Computed values

LiO(0001) on Nb₂O₅(100) | r2SCAN+rVV10 | separation work 0.616 J/m^2 | smallest cross-interface atomic separation 1.91 Å | interface dipole potential step ΔV -1.34 eV
BeTe(110) on La₂Zr₂O₇(110) | r2SCAN+rVV10 with HSE06 band edges | valence band offset Ev(film) − Ev(substrate) 3.38 eV | conduction band offset Ec(film) − Ec(substrate) 0.217 eV
BaCdSbF (P4/nmm) | hybrid DFT (HSE06) (remark: or more) | maximum effective mass of holes over all directions with the HSE06 hybrid functional 50 m0
V₃Sb(110) on ZrTe₃(001) | r2SCAN+rVV10 | separation work 3.02 J/m^2 | smallest cross-interface atomic separation 2.53 Å | work function difference (film minus the substrate) -1.16 eV
1L-LaOCl/1L-GeSe | r2SCAN+rVV10 | interlayer binding energy 13.6 meV/Å^2 | d_int 3.28 Å | potential step due to the interface dipole -0.124 eV
P-3m1 TiSe2(0001) on I-42d CuInS2(101) | r2SCAN+rVV10 | smallest cross-interface atomic separation 2.41 Å | interface dipole potential step ΔV 0.311 eV
SrAl₄O₇ (C2/c) | an optimally tuned hybrid (PBE-based, with a spin-orbit correction) | calculated lowest direct band gap minus fundamental band gap from the optimally tuned hybrid 0.00 eV
Cu₂SiSe₃(010) on Na₃PaF₈(110) | r2SCAN+rVV10 with HSE06 band edges | valence band offset Ev(film) − Ev(substrate) 5.07 eV | conduction band offset Ec(film) − Ec(substrate) 0.178 eV
P21/c ZnAs2(100) on Fd-3m C(100) | r2SCAN+rVV10 | smallest cross-interface atomic separation 1.94 Å
TaB(001) on Sr₂Nb₅O₉(001) | r2SCAN+rVV10 | separation work 2.76 J/m^2 | smallest cross-interface atomic separation 2.09 Å | work function difference (film minus the substrate) 0.699 eV
Fm-3m Pd(110) on Cmce LaOS(201), fit 4 | r2SCAN+rVV10 | smallest cross-interface atomic separation 2.06 Å | interface dipole potential step ΔV 1.01 eV
PtTe₂ contact to 1L GaS | r2SCAN+rVV10 with HSE06 band edges (remark: this method failed a lab check: a barrier's change between two contacts, against spectra) | φBn 0.768 eV | φBp 2.51 eV